At the harmonic transition-state theory on optB88-vdW//rev-vdW-DF2 level, the reaction Mo(N(CH3)2)4* → Mo(N(CH3)2)3* + N(CH3)2* on Mo(110) precovered with 4.6 NH per nm² (1.75 nm² cell) (remark: the same calculation in rev-vdW-DF2 missed its lab check on clean surfaces' barriers; may be too fast, as any rise to the separated fragments isn't counted) shows a log10 of the forward rate constant in s⁻¹ (200 °C) of 12.4, a log10 of the forward rate constant in s⁻¹ (300 °C) of 12.4, a log10 of the forward rate constant in s⁻¹ (400 °C) of 12.4 and a log10 of the reaction probability per collision from the gas (300 °C, if the layer doesn't block it) of 0.0.
At the harmonic transition-state theory on RPBE//rev-vdW-DF2 level, the dissociation step *RuO(OH) → *RuO + *OH on the (10-11) facet of Ru shows a log10 of the forward rate constant in s⁻¹ (200 °C) of 6.2, a log10 of the forward rate constant in s⁻¹ (300 °C) of 7.5, a log10 of the forward rate constant in s⁻¹ (400 °C) of 8.3 and a log10 of the backward rate constant in s⁻¹ (300 °C, per site at unit coverages) of 9.1.
At the harmonic transition-state theory on optB88-vdW//rev-vdW-DF2 level, the dissociation step *CC(O)CHCO → *CHC(C)O + *CO on the (211) facet of Rh (remark: the same calculation in rev-vdW-DF2 missed its lab check on barriers) shows a log10 of the forward rate constant in s⁻¹ (200 °C) of 8.6, a log10 of the forward rate constant in s⁻¹ (300 °C) of 9.6, a log10 of the forward rate constant in s⁻¹ (400 °C) of 10.3 and a log10 of the backward rate constant in s⁻¹ (300 °C, per site at unit coverages) of 0.9.